Computed values

[PBEsol+D3(BJ)] InGaAl2N3P [Cm] (remark: doubtful: it includes the strain energy of another functional's geometry): energy of mixing from Ga2Al2N3P and In2Al2N3P in the Cmm2 structure = 12.36 meV/atom